Simulation summary

reaction Ru(EtCp)(dmpd)* → Ru(CH3C(CH)CHC(CH2)CH3)(EtCp)* + H* on Ru(0001) precovered with 7.5 O per nm², 1.59 nm² cell, dmpd: 2,4-dimethylpentadienyl by rev-vdW-DF2 (remark: this method missed its lab check on clean surfaces' barriers) -> forward barrier Ea,fwd, referenced to the adsorbed reactant 0.64 eV, change in transition-state energy from the clean surface, with both energies relative to the gas 0.28 eV